a-InGaZnO4 (cooling rate 3 K/ps), Zn atom (neighbours O at 1.87, 1.89, 2.13 and 2.18 Å; nearest metal Zn at 2.85 Å; 2.38 Å from the defect) at an O vacancy (charge +2; the missing O was bonded to 1 In, 2 Ga and 1 Zn; nearest metals In at 2.2 Å, Zn at 2.4 Å, Ga at 2.5 Å, Ga at 2.8 Å and In at 3.1 Å); r2SCAN ΔSCF (remark: not checked against measurements; a learned potential made the glass; without the cell's charged background, about 0.2 eV higher per unit of positive charge); zinc 2p core-level binding energy minus its mean value in the film without defects: 0.54 eV
bilayer of a-Al2O3 on top of a-In3GaZn2O8, Zn atom (bonded to 3 O at 1.86 to 2.05 Å; 2.5 Å from the defect's centre; 1.9 Å into the amorphous In3GaZn2O8 from the interface) at an O vacancy with added F (charge +1; 2.6 Å into the amorphous In3GaZn2O8 from the interface) in a stack; r2SCAN ΔSCF on HSE06 geometries (remark: atoms' shifts narrowly missed their lab check; one small model of the interface); Zn 2p CLS vs. mean BE inside defect-free a-In3GaZn2O8: 0.78 eV
amorphous In-Ga-Zn oxide (In:Ga:Zn = 1:3:2), Zn atom (with a share of the trapped electrons; neighbours O at 1.96, 2.05 and 2.07 Å; nearest metal In at 2.67 Å; 2.99 Å from the defect) at interstitial H (charge -1; as a hydroxyl; nearest metals Ga at 2.4 Å, Zn at 2.6 Å, In at 2.9 Å, Zn at 3.0 Å and Zn at 3.0 Å); HSE06 ΔSCF on r2SCAN geometries (remark: not checked against measurements; a learned potential made the glass; metals trap two of the electrons, and in HSE06 such forms are almost never as stable as charge +1; includes a lasting rearrangement of the glass; without the cell's charged background, about 0.2 eV higher per unit of positive charge); zinc 2p core-level binding energy minus its mean value in the film without defects: 0.11 eV
amorphous oxide with a metal composition of In:Ga:Zn = 10:1:1, Zn atom (neighbours O at 2.05, 2.11, 2.12, 2.17 and 2.23 Å; H at 1.82 Å; nearest metal In at 2.89 Å; 1.82 Å from the defect) at interstitial H (charge -1; as H on metal; nearest metals Zn at 1.8 Å, In at 2.0 Å, In at 2.1 Å, Zn at 3.2 Å and In at 3.3 Å); r2SCAN ΔSCF (remark: not checked against measurements; a learned potential made the glass; usually not the lowest form at this charge; without the cell's charged background, about 0.2 eV higher per unit of positive charge); zinc 2p core-level binding energy minus its mean value in the film without defects: 0.02 eV